Calculated properties

PET-MAD-S 1.6 (machine-learned potential) run on NbVCP (P-6m2), ε_biax = -2.4% in the (10-10) plane, all other strains zero finished: strain energy = 25.73 meV per atom, mean biaxial stress (tension positive) = -14.54 GPa
GGA-PBE run on Pb6SeS5 (C2/m), -0.75% biaxial strain in the (010) plane finished: strain energy = 1.012 meV per atom, mean biaxial stress (tension positive) = -0.752 GPa